dolomite CaMgC₂O₆ in R3̄, No. 148, uniaxial strain ∥ [0001]: +0.5% | r²SCAN | average lateral strain -0.110 %
scandium silver selenide (ScAgSe₂) in R3m, No. 160, uniaxial strain ∥ [0001]: -1.5% | r²SCAN | average lateral strain 0.560 %